Compound, Space group, Case, Functional, Remark, Result
RhTe₆I₃, R3̄c, hole self-trapping, r2SCAN+rVV10, no self-trapped carrier was found, self-trapping energy 0.00 eV
C₁₆H₈F₄N₂S₂, P2₁/c, electron trapped by its own lattice distortion, r2SCAN+rVV10, -, self-trapping energy 0.16 eV; Ec − Et 0.50 eV; structural distortion energy ΔE_dist 0.34 eV
BaMgTe2O7, Ama2, self-trapped hole, r2SCAN meta-GGA, -, self-trapping energy 0.63 eV; energy level above the valence band maximum 2.02 eV; structural distortion energy ΔE_dist 1.39 eV; barrier height for site-to-site hopping 0.25 eV
BaZr₂F₁₀, C2/c, hole self-trapping, r2SCAN meta-GGA, -, self-trapping energy 2.28 eV; energy level above the valence band maximum 5.18 eV; structural distortion energy ΔE_dist 2.90 eV
ordered AgInSe₁.₅S₀.₅, C2, hole self-trapping, r2SCAN+rVV10, no self-trapped carrier was found, self-trapping energy 0.00 eV
BaBi₂O₄, C2/m, hole self-trapping, r2SCAN+rVV10, -, self-trapping energy 0.50 eV; energy level above the valence band maximum 1.43 eV; structural distortion energy ΔE_dist 0.93 eV; barrier height for site-to-site hopping 0.20 eV
InSbS₃, Pnma, electron trapped by its own lattice distortion, r2SCAN+rVV10, no self-trapped carrier was found, self-trapping energy 0.00 eV
Föppl-structure lithium peroxide, -, hole self-trapping, r2SCAN meta-GGA, -, self-trapping energy 0.83 eV; energy level above the valence band maximum 2.21 eV; structural distortion energy ΔE_dist 1.38 eV; barrier height for site-to-site hopping 0.18 eV
chalcopyrite-type CuPN₂, -, hole self-trapping, r2SCAN meta-GGA, -, self-trapping energy 0.11 eV; energy level above the valence band maximum 0.34 eV; structural distortion energy ΔE_dist 0.23 eV
BaSbO(BO₃), Pnma, electron trapped by its own lattice distortion, r2SCAN meta-GGA, -, self-trapping energy 1.17 eV; Ec − Et 3.44 eV; structural distortion energy ΔE_dist 2.27 eV
Sr₃WN₄, Pmn2₁, hole self-trapping, r2SCAN meta-GGA, -, self-trapping energy 0.11 eV; energy level above the valence band maximum 0.43 eV; structural distortion energy ΔE_dist 0.32 eV
Ag₂HgGeS₄, Pc, hole self-trapping, r2SCAN meta-GGA, no self-trapped carrier was found, self-trapping energy 0.00 eV
AgZn₂AlSe₄, I4̄2m, electron trapped by its own lattice distortion, r2SCAN meta-GGA, no self-trapped carrier was found, self-trapping energy 0.00 eV
Ba3Bi2(PO4)4, C2/c, self-trapped hole, r2SCAN meta-GGA, -, self-trapping energy 1.18 eV; energy level above the valence band maximum 2.66 eV; structural distortion energy ΔE_dist 1.48 eV
Y3CuGeS7, P63, self-trapped hole, r2SCAN meta-GGA, -, self-trapping energy 0.10 eV; energy level above the valence band maximum 0.42 eV; structural distortion energy ΔE_dist 0.32 eV
TeSeO₄, Cc, electron trapped by its own lattice distortion, r2SCAN meta-GGA, -, self-trapping energy 0.74 eV; Ec − Et 2.91 eV; structural distortion energy ΔE_dist 2.17 eV; barrier height for site-to-site hopping 0.74 eV
Sr₂Zn₂O₂SeS, P3m1, electron trapped by its own lattice distortion, r2SCAN meta-GGA, no self-trapped carrier was found, self-trapping energy 0.00 eV
RbTi₂Br₉, P2/c, electron trapped by its own lattice distortion, r2SCAN+rVV10, -, self-trapping energy 0.24 eV; Ec − Et 0.64 eV; structural distortion energy ΔE_dist 0.40 eV
CuPt-ordered In₀.₅Ga₀.₅P, R3m, hole self-trapping, r2SCAN meta-GGA, no self-trapped carrier was found, self-trapping energy 0.00 eV
BaB₂Se₄, Cccm, hole self-trapping, r2SCAN+rVV10, no self-trapped carrier was found, self-trapping energy 0.00 eV
tetradymite-type Bi₂Te₂Se, -, hole self-trapping, r2SCAN+rVV10, no self-trapped carrier was found, self-trapping energy 0.00 eV
GaGeO3, P-31m, self-trapped electron, r2SCAN meta-GGA, no self-trapped carrier was found, self-trapping energy 0.00 eV
Ag₂Ta₄O₁₁, R3̄c, hole self-trapping, r2SCAN meta-GGA, -, self-trapping energy 0.73 eV; energy level above the valence band maximum 1.73 eV; structural distortion energy ΔE_dist 1.00 eV; barrier height for site-to-site hopping 0.27 eV
Ru₂Ge₃, Pbcn, electron trapped by its own lattice distortion, r2SCAN meta-GGA, no self-trapped carrier was found, self-trapping energy 0.00 eV
delafossite copper scandium oxide, R3̄m, electron trapped by its own lattice distortion, r2SCAN meta-GGA, no self-trapped carrier was found, self-trapping energy 0.00 eV
PdB₂O₄, I4̄2d, electron trapped by its own lattice distortion, r2SCAN meta-GGA, -, self-trapping energy 0.31 eV; Ec − Et 0.90 eV; structural distortion energy ΔE_dist 0.59 eV; barrier height for site-to-site hopping 0.17 eV
ZnCN2, I-42d, self-trapped hole, r2SCAN meta-GGA, -, self-trapping energy 0.07 eV; energy level above the valence band maximum 1.15 eV; structural distortion energy ΔE_dist 1.08 eV
CdSnSbP, Cc, electron trapped by its own lattice distortion, r2SCAN+rVV10, no self-trapped carrier was found, self-trapping energy 0.00 eV
LiNbO3-type zinc metagermanate, -, electron trapped by its own lattice distortion, r2SCAN meta-GGA, no self-trapped carrier was found, self-trapping energy 0.00 eV
MgSn₂O₃, Pnma, hole self-trapping, r2SCAN meta-GGA, no self-trapped carrier was found, self-trapping energy 0.00 eV
ordered Sr₀.₅Ca₀.₅MgF₄, I4̄, electron trapped by its own lattice distortion, r2SCAN meta-GGA, no self-trapped carrier was found, self-trapping energy 0.00 eV
C₂₀H₁₄N₂O₂, P1̄, hole self-trapping, r2SCAN+rVV10, no self-trapped carrier was found, self-trapping energy 0.00 eV